Simulation summary

Hf2Ti3Ta in P-6m2, hexagonal by r2SCAN meta-GGA -> energy of formation 0.04 eV per atom
PtSe in R-3, rhombohedral by r2SCAN meta-GGA -> energy of formation -0.12 eV per atom
Sr2PtCuAs2 in P-6m2, hexagonal by r2SCAN meta-GGA -> energy of formation -1.05 eV per atom
Cs6PdAu4H18 in P4/nmm, tetragonal by r²SCAN+rVV10 -> energy of formation -0.27 eV per atom